DFT results

[LDA] Sc (space group #166): DOS near E_F (about ±0.2 eV) = 1.706 states/eV per atom, Fermi-surface average of v_F = 2.188 10⁵ m/s